PtS2, two-dimensional crystal / HSE06@PBE / theoretical band gap 2.61 eV
AlSbP2F2 (space group P2/m) / PBEsol / formation energy -1.03 eV/atom